Computed values

Calculations on the second intermediate in the aqueous oxidation of the Ge-Te bond of GeH2(OH)-TeGeH3 (a cluster model of GeTe) by H2O2 (3 further explicit waters, etchant at 1 mol/L, multistep oxidation; at this point: with the bond whole after the oxidant has split) with B3LYP-D4/C-PCM yield a Ge-Te distance (bond to the leaving group) of 2.673 Å.